Simulation summary

fcc Ir(111) with 7.8 O atoms per nm², deposited at random and annealed, mean of 2 samples, 102 Å² surface cell | PBEsol + spin-orbit coupling + Boltzmann transport (remark: the same calculation in r2SCAN missed its lab check) | diffuseness 1 - p of electron scattering (share of drift momentum lost, 0 if specular): 0.925 | added resistivity times thickness per surface of a thick film: 5.77 μΩ cm nm